{"formula": "a-InGaZnO4 surface with an areal OH density of 6.9 × 10¹⁴ cm⁻²", "case": "reaction O-H* + GaCl3 → O-GaCl2* + HCl (first ligand exchange), calculated in a cell of 1.16 square nanometers", "xc": "r2SCAN+rVV10", "remark": "one patch of a glass that a learned potential made", "length of the new Ga-O bond in the product [Å]": 1.86}
{"formula": "diffusion of the pair of substitutional S and a vacancy on Al sites along the coincidence interface of Al3Sc(111) with N-terminated wurtzite AlN(000-1)", "case": "periodic interface cell with 4:13 surface cells, 13.9° between the lattices, AlN strain 3.2% × 3.2%", "xc": "r²SCAN", "remark": "this method missed its lab check; an idealized interface", "segregation energy from the same defect in bulk Al3Sc (negative if bound) [eV]": -2.54}
{"formula": "gas-phase dissociation Co(CO)(NO)(PMe3) → Co(CO)(PMe3) + NO", "xc": "PBE0-D3(BJ)//ωB97X-D3(BJ)", "remark": "not checked against measurements", "bond dissociation energy at 0 K [eV]": 2.02}
{"formula": "perovskite BaZrO3 with 1 Mg for Ba in 8 formula units", "case": "stress-free, space group Amm2, pseudocubic axes a ≤ b ≤ c", "xc": "PBEsol", "remark": "not checked against measurements", "lattice constant a [Å]": 4.137, "lattice constant b [Å]": 4.178, "lattice constant c [Å]": 4.178, "volume per formula unit [Å³]": 72.21, "mean bond angle at the anions that join octahedra [degrees]": 166.0, "largest deviation of a cell angle from 90° [degrees]": 0.7}
{"formula": "H-terminated (111) face of diamond, one H on every top C atom", "case": "ordered monolayer of the alkyne C10H18 (C-H* + R-C≡CH → C-CH=CHR*, R = octyl)", "xc": "BEEF-vdW on rev-vdW-DF2 geometries", "remark": "this kind of calculation missed its lab check", "packing density with the lowest energy per molecule (out of 3.65, 4.56 and 5.21) [molecules/nm²]": 3.65}
{"formula": "bare w-ZnO(10-10)", "case": "ordered monolayer of the phosphonic acid C12H11O3P (R-PO(OH)2 → RPO3H* + H*, R = biphenyl-4-yl, H* on a surface anion)", "xc": "rev-vdW-DF2", "remark": "not checked against measurements; a small difference, which magnifies errors; at one density or more, protons moved, so the layer isn't quite the equation's product", "reaction energy per added molecule (on going from 2.39 to 2.98 per nm², negative if favourable) [eV]": -3.8, "reaction energy per added molecule (on going from 2.98 to 3.98 per nm², negative if favourable) [eV]": -2.9}
{"formula": "4H-carborundum", "case": "pair made of Be on the Si site and Al on the Si site, 4H polytype, charge -1, spin 1, on the hexagonal site of Si and the hexagonal site of Si, about C1 symmetry, nucleus: Be with 3 C at 1.78 to 1.90 Å, part of the defect, 2.19 Å from the atom with the most spin", "xc": "DD-PBE0 on HSE06 geometries", "remark": "the ground state is unsure", "isotropic ⁹Be hyperfine coupling a [MHz]": 2.97, "axial ⁹Be hyperfine coupling b (A∥ = a + 2b) [MHz]": 0.68, "net spin on the atom (in its Voronoi cell) [electrons]": 0.109}
{"formula": "one Se atom on free-standing monolayer 1H-WS2 with two S vacancies, one in each face and as close as they can be", "case": "at the transition state for passing through", "xc": "rev-vdW-DF2 on r2SCAN+rVV10 geometries", "remark": "bonds of the sheet break open", "net spin moment [μB]": 2}